First-principles data

Calculations on Dy2VO5 (P21/c) with r2SCAN+U and HSE06 yield an ε(0) of 15.9.
With r2SCAN meta-GGA, we obtain for ZrRuTe (F-43m) an ε(0) of 25.9.
With r2SCAN+U and HSE06, we obtain for Ce2SeF4 (R-3m) an ε(0) of 17.7.
In experiments on SrLaAlO4 (tetragonal, I4/mmm), the static permittivity is 17 (at 1 MHz). With r2SCAN meta-GGA, we obtain for SrLaAlO4 (I4mm) an ε(0) of 19.7.
Calculations on silver aluminum sulfide (Pna21) with r2SCAN meta-GGA yield an ε(0) of 7.6.
Calculations on CsI3 (Pnma) with r2SCAN and r2SCAN+rVV10 yield an ε(0) of 7.2.
Calculations on GeSeS (P21/c) with r2SCAN and r2SCAN+rVV10 yield an ε(0) of 7.4.
Calculations on V2F7 (C2/c) with r2SCAN+U and HSE06 yield an ε(0) of 7.1.
With r2SCAN and PBEsol+U, we obtain for TlMnAs3S6 (P31c) an ε(0) of 14.4.
Calculations on NiSc2SnO6 (R3) with r2SCAN+U and HSE06 yield an ε(0) of 13.6.
With r2SCAN+U and HSE06, we obtain for LaMnCrO6 (P-31c) an ε(0) of 28.9.
With r2SCAN meta-GGA, we obtain for collinsite (Ca2Mg(PO4)2·2H2O) an ε(0) of 8.1.
With r2SCAN meta-GGA, we obtain for SrGa2B2O7 (Cmcm) an ε(0) of 9.0.
Calculations on Ca2HfRuO6 (P21/c) with PBEsol+U yield an ε(0) of 22.1.
Calculations on SrBiO2Br (Cmcm) with r2SCAN meta-GGA yield an ε(0) of 12.9.
With r2SCAN meta-GGA, we obtain for tetragonal holmium pyrogermanate an ε(0) of 10.7.